First-principles data

1. NaLiTe [F4̄3m]: DFT-r2SCAN alloy formation enthalpy from the Fm3̄m parent compounds Li₂Te and Na₂Te 45.73 meV atom⁻¹